DFT results

compound & case & theory & remark & anharmonic wavenumber (Morse estimate) [cm-1] \\
\hline
amorphous SiO₂ surface model (OH coverage = 4.1 nm⁻²) & band of the O-H stretch of hydrogen-bonded OH bonded to Mo and Si (one mode per cell) at the reacting site before the step O-H* + O-MoCl4* → (O)2MoCl3* + HCl (earlier: MoCl5 binds at O-H and loses Cl as HCl), cell area 1.5 nm² & r2SCAN+rVV10 & such values missed their lab check in r2SCAN+rVV10; one small patch, and a learned potential made the glass; rough for a hydrogen-bonded group & 3021 \\
hydroxyl-covered (0001) face of alpha-Al₂O₃ with 15.3 bridged OH groups/nm² & band of the O-H stretch of weakly hydrogen-bonded OH bonded to two Al (one mode per cell) at the reacting site after the step O-H* + O-HfCl3* → (O)2HfCl2* + HCl (earlier: HfCl4 binds at O-H and loses Cl as HCl), cell area 1.4 nm² & r2SCAN+rVV10 & such values missed their lab check in r2SCAN+rVV10; the product may have lower forms; rough for a hydrogen-bonded group & 3387 \\
NH₂/H-terminated AlN(101̄0) (one NH₂ on each surface Al, one H on each surface N) & band of the N-H stretch of weakly hydrogen-bonded NH bonded to three Al (one mode per cell) at the reacting site before the step N-H* + Hf(NEtMe)4 → N-Hf(NEtMe)3* + HNEtMe, cell area 0.9 nm² & r2SCAN+rVV10 & rough for a hydrogen-bonded group & 3117 \\
β-Si₃N₄(0001) covered with NH₂ (6.0 nm⁻²) and NH (6.0 nm⁻²) & band of the antisymmetric N-H stretch of weakly hydrogen-bonded NH2 bonded to Si (4 modes per cell) at the reacting site before the step N-MoF5* + NH3 → N-MoF4(NH2)* + HF (earlier: MoF6 binds at N-H and loses F as HF; one surface proton had also moved), cell area 1.5 nm² & r2SCAN+rVV10 & such values missed their lab check in r2SCAN+rVV10; rough for a hydrogen-bonded group & 3453 \\
hydroxylated monoclinic HfO₂(1̄11) slab carrying 2.3 bridging and 2.3 terminal OH groups per square nanometer & band of the O-H stretch of hydrogen-bonded OH bonded to two Hf (the highest in wavenumber of 3 such; one mode per cell) at the reacting site after the step (O)2HfCl2* + H2O → (O)2HfCl(OH)* + HCl (earlier: HfCl4 binds at O-H and loses Cl as HCl, then the grafted group loses Cl as HCl to another O-H), cell area 1.3 nm² & r2SCAN+rVV10 & such values missed their lab check in r2SCAN+rVV10; the product may have lower forms; rough for a hydrogen-bonded group & 3435 \\